First-principles data

Q: What does hybrid DFT (HSE06) give for Sc on Si's site in α-quartz SiO2 (P3221)?
A: The Sc displacement from the ideal lattice site, charge state +3 is 2.22 Å.